DFT results

When Ba2CuAu3Sn4 (space group P-4m2) is calculated with r2SCAN, the calculated Eg^SOC is 0.00 eV.

When Sr2Pd3AuGe4 (space group P-4m2, no. 115) is calculated with r2SCAN, the calculated Eg^SOC is 0.00 eV.

We ran r2SCAN+rVV10 on Ta3Te4S2 (space group P3m1, no. 156) and found that its calculated Eg^SOC is 0.00 eV.

We ran r2SCAN on Hf4ZnIn2 (space group Cmmm, no. 65) and found that its calculated Eg^SOC is 0.00 eV.

We ran r2SCAN+rVV10 on BaSnSe2F (space group P4/nmm) and found that its calculated Eg^SOC is 0.00 eV.

When CeCoSb3 (space group Pbcm, no. 57) is calculated with r2SCAN, the calculated Eg^SOC is 0.00 eV.

When In11Te16 (space group P-4m2, no. 115) is calculated with r2SCAN+rVV10, the calculated Eg^SOC is 0.00 eV.

When HfZr2Rh2PdAl3 (space group Amm2, no. 38) is calculated with r2SCAN, the calculated Eg^SOC is 0.00 eV.

When TiMn3Ir2Al2 (space group P-4m2, no. 115) is calculated with r2SCAN, the calculated Eg^SOC is 0.00 eV.

When Sn3SeS2 (space group P-3m1, no. 164) is calculated with HSE06, the calculated Eg^SOC is 0.16 eV.

When MgAl6O10 (space group Cm) is calculated with HSE06, the calculated Eg^SOC is 5.54 eV.

We ran r2SCAN on Sr4Au9Ga13 (space group P-6m2) and found that its calculated Eg^SOC is 0.00 eV.